Computed values

B on Si's site next to interstitial Cr in diamond cubic Si (space group Fd-3m) (net spin 4 μB at charge +1 and 5 μB at charge 0) was studied in r2SCAN (remark: one charge would lose its carrier to a band; such values missed their lab check), where its relaxation energy (charge +1, from the geometry of charge 0) equals 0.02 eV, its Huang Rhys factor (charge +1, from the geometry of charge 0) equals 0.92, its effective phonon energy (charge +1, along the +1/0 configuration coordinate) equals 24 meV, its relaxation energy (charge 0, from the geometry of charge +1) equals 0.02 eV, its Huang Rhys factor (charge 0, from the geometry of charge +1) equals 0.97 and its effective phonon energy (charge 0, along the +1/0 configuration coordinate) equals 24 meV.